We ran r²SCAN on cubic Hf-Pd-Ag-Al compound HfPdAgAl(110) surface (F-43m) (film 13.6 angstroms in thickness) and found that its surface energy σ is 1.49 J m⁻². We ran r2SCAN+D3(BJ)-ATM on the (010) surface of monoclinic niobium vanadium carbide (NbVC) (C2/m) (film 7.5 angstroms in thickness) (remark: doubtful: it includes the strain energy of another functional's geometry) and found that its surface energy σ is 3.34 J m⁻². We ran rev-vdW-DF2 on the (10-10) surface of hexagonal cesium molybdenum telluride (CsMo$_3$Te$_3$) (P6$_3$/m) (film 8.7 angstroms in thickness) (remark: doubtful: it includes the strain energy of another functional's geometry) and found that its surface energy σ is 0.24 J m⁻². We ran HSE06 on the (100) surface of monoclinic indium aluminum nitride (In$_2$Al$_3$N$_5$) (C2) (film 10.9 angstroms in thickness) and found that its surface energy σ is 2.78 J m⁻². When tetragonal Nb-Rh-In compound NbRh$_5$In$_4$(101) surface (P4/mmm) (film 11.9 angstroms in thickness) is calculated with vdW-DF3-opt2 (remark: doubtful: it includes the strain energy of another functional's geometry), the surface energy σ is 1.92 J m⁻². When the (100) surface of PdGeBi (C2/m) (4.4 Å film) is calculated with MACE-MPA-0 (machine-learned potential), the surface energy σ is 0.36 J m⁻². We ran r²SCAN on the (010) surface of monoclinic lead cadmium zinc selenide (PbCd$_2$ZnSe$_4$) (Cm) (film 8.5 angstroms in thickness) and found that its surface energy σ is 0.20 J m⁻². We ran r2SCAN+rVV10 on rhombohedral Y-Sc-Ni compound YSc$_3$Ni$_4$(10-10) surface (R-3m) (film 6.4 angstroms in thickness) (remark: doubtful: it includes the strain energy of another functional's geometry) and found that its surface energy σ is 1.80 J m⁻². We ran HSE06 on monoclinic Ba-Sr-Ca compound Ba$_4$Sr$_2$Ca$_3$(010) surface (C2/m) (film 9.3 angstroms in thickness) (remark: doubtful: it includes the strain energy of another functional's geometry) and found that its surface energy σ is 0.34 J m⁻². When rhombohedral Ta-Ru-Al compound Ta$_3$Ru$_4$Al(11-20) surface (R-3m) (film 4.4 angstroms in thickness) is calculated with HSE06 (remark: doubtful: it includes the strain energy of another functional's geometry), the surface energy σ is 2.47 J m⁻². When tetragonal Ba-Mg compound Ba$_5$Mg(110) surface (P4/mmm) (film 9.2 angstroms in thickness) is calculated with PBEsol, the surface energy σ is 0.39 J m⁻². When monoclinic Ti-Ru-Al compound Ti$_2$Ru$_5$Al$_3$(110) surface (P2/m) (film 8.3 angstroms in thickness) is calculated with HSE06 (remark: doubtful: it includes the strain energy of another functional's geometry), the surface energy σ is 2.98 J m⁻². We ran WC on the (11-20) surface of MgPbSnSe3 (P3m1) (8.3 Å film) (remark: doubtful: it includes the strain energy of another functional's geometry) and found that its surface energy σ is 0.38 J m⁻². When hexagonal Ti-Pd-Al compound TiPdAl(10-10) surface (P6$_3$/mmc) (film 3.8 angstroms in thickness) is calculated with r²SCAN, the surface energy σ is 2.00 J m⁻². We ran r2SCAN+rVV10 on tetragonal Zr-Cu-Ga compound Zr$_4$CuGa(101) surface (P4/mcc) (film 8.1 angstroms in thickness) and found that its surface energy σ is 1.92 J m⁻². When trigonal Ba-Mg-Au-Zn compound BaMgAu$_2$Zn$_2$(10-10) surface (P-3m1) (film 3.9 angstroms in thickness) is calculated with HISS (remark: doubtful: it includes the strain energy of another functional's geometry), the surface energy σ is 0.95 J m⁻². We ran GAM on the (100) surface of monoclinic cadmium zinc telluride (Cd$_2$ZnTe$_3$) (C2) (film 20.2 angstroms in thickness) (remark: doubtful: it includes the strain energy of another functional's geometry) and found that its surface energy σ is 0.18 J m⁻². We ran LDA on cubic U-Ni-In compound UNi$_2$In(110) surface (Fm-3m) (film 4.5 angstroms in thickness) and found that its surface energy σ is 1.61 J m⁻². We ran PBEsol on monoclinic AgBrH$_3$N(010) surface (P2$_1$/m) (film 14.8 angstroms in thickness) and found that its surface energy σ is 0.11 J m⁻². We ran PBEsol on tetragonal Mg-La-Sn compound MgLaSn(100) surface (P4/nmm) (film 4.6 angstroms in thickness) and found that its surface energy σ is 0.98 J m⁻². When the (11-20) surface of NaYSSe (R3m) (4.0 Å film) is calculated with MACE-MPA-0 (machine-learned potential), the surface energy σ is 0.58 J m⁻². When hexagonal Ti-In compound Ti$_2$In(11-20) surface (P6$_3$/mmc) (film 7.0 angstroms in thickness) is calculated with LDA (remark: doubtful: it includes the strain energy of another functional's geometry), the surface energy σ is 1.84 J m⁻². We ran PBEsol on the (110) surface of cubic cesium rubidium gallium fluoride (Cs$_2$RbGaF$_6$) (Fm-3m) (film 9.7 angstroms in thickness) and found that its surface energy σ is 0.33 J m⁻². When tetragonal Sr-Rh-Zn compound SrRhZn(100) surface (P4/nmm) (film 4.5 angstroms in thickness) is calculated with HSE03 (remark: doubtful: it includes the strain energy of another functional's geometry), the surface energy σ is 0.83 J m⁻². When the (10-10) surface of TaMoSi (P-62m) (11.9 Å film) is calculated with PET-OMat-S (machine-learned potential), the surface energy σ is 2.59 J m⁻². When the (100) surface of IrB (Cmcm) (10.1 Å film) is calculated with LDA (remark: doubtful: it includes the strain energy of another functional's geometry), the surface energy σ is 2.79 J m⁻². We ran PBEsol on the (001) surface of cubic barium platinum germanide (BaPtGe) (P2$_1$3) (film 10.1 angstroms in thickness) and found that its surface energy σ is 1.02 J m⁻². When the (100) surface of orthorhombic titanium telluride (Ti$_5$Te) (Cmmm) (film 8.1 angstroms in thickness) is calculated with HSE03 (remark: doubtful: it includes the strain energy of another functional's geometry), the surface energy σ is 1.59 J m⁻². When corundum-type Ga$_2$O$_3$(11-20) surface (film 10.0 angstroms in thickness) is calculated with r2SCAN+rVV10, the surface energy σ is 1.94 J m⁻². When the (100) surface of BaAgGa3 (I4mm) (6.7 Å film) is calculated with r²SCAN, the surface energy σ is 0.77 J m⁻². We ran HISS on the (010) surface of Pd3AgTe (P21/m) (4.7 Å film) (remark: doubtful: it includes the strain energy of another functional's geometry) and found that its surface energy σ is 0.76 J m⁻². When the (100) surface of monoclinic cesium rubidium fluoride (CsRb$_4$F$_5$) (C2/m) (film 17.4 angstroms in thickness) is calculated with optPBE-vdW (remark: doubtful: it includes the strain energy of another functional's geometry), the surface energy σ is 0.58 J m⁻².